Calculated properties

## amorphous In-Ga-Zn oxide (In:Ga:Zn = 5:1:6), Zn atom (bonded to 4 O; 2.86 Å from the defect) at an O vacancy holding one H (charge +1; as H on metal; the missing O was bonded to 2 In and 2 Zn; nearest metals In at 1.8 Å, In at 2.1 Å, Zn at 2.4 Å, Zn at 2.7 Å and Zn at 2.9 Å)
LAK on r²SCAN geometries results
remark: such values missed their lab check; a learned potential made the glass; includes a lasting rearrangement of the glass; the sign means little, as η is near 1
C_Q(⁶⁷Zn): -19.8 MHz

## acidic Si–O hydrolysis (cluster: SiF₃-OSiH₃, model for: SiO₂, etchant: aq. H₃O⁺), associative attack at 1 molar etchant, with 4 more water molecules included explicitly
DLPNO-CCSD(T)/CBS//B3LYP-D4 plus ωB97M-V/SMD solvation results
remark: this method missed its lab check; probably too high, as the hydronium must stay beside the bond
free energy of the pre-reaction complex with respect to the isolated reactants at 25 °C: 31.8 kJ mol⁻¹
ΔG of TS1 for Si-O bond formation at 25 °C with respect to the separate reactants: 50.1 kJ mol⁻¹
free energy of intermediate 1 (adduct) at 25 °C with respect to the separated reactants: 44.7 kJ mol⁻¹
ΔG(TS2, 2 H transfers) vs. separated reactants at 25 °C: 66.9 kJ mol⁻¹
free energy of intermediate 2 (an adduct) with respect to the isolated reactants at 25 °C: 53.6 kJ mol⁻¹
Gibbs free energy of TS3 (Si-O bond cleavage) relative to the separated reactants at 25 °C: 56.0 kJ mol⁻¹